First-principles data

When Cl(Se) in Hg4SeTe3 (#31) (1-in-4 replacement) is calculated with r2SCAN+SOC (remark: doubtful), the substitutional energy is -0.06 eV.
We ran DFT (LDA) on In substituting for Ga (site 1 of 4) in Ga4PSb3 (R3m) (1 in 16) (remark: doubtful: it includes the strain energy of another functional's geometry) and found that its substitutional energy is 0.48 eV.
We ran DFT (r2SCAN) on Bi(Y) (site 1 of 2) in Y6SiS5 (#12) (1-in-18 replacement) and found that its substitutional energy is 3.97 eV.
We ran DFT (PBEsol) on Al substituting for Si in K2SiAs2 (Ibam) (1 in 10) and found that its substitutional energy is -0.04 eV.
When P(Ti) in Ruddlesden–Popper Sr3Ti2O7 (#139) (1-in-8 replacement) is calculated with DFT (r2SCAN), the substitutional energy is 5.37 eV.
When Mo(Si) in SiC2N4 (#224) (1-in-8 replacement) is calculated with vdW-DF-C09 (remark: doubtful: it includes the strain energy of another functional's geometry), the substitutional energy is 3.05 eV.
When Au(Ag) (site 2 of 2) in NaScAg2Cl6 (#146) (1-in-8 replacement) is calculated with PET-OMat-S+D3(BJ) (machine-learned potential), the substitutional energy is 1.13 eV.
We ran DFT (PBEsol) on Ta(Cd) in stannite Cu2CdGeSe4 (#121) (1-in-4 replacement) and found that its substitutional energy is 1.33 eV.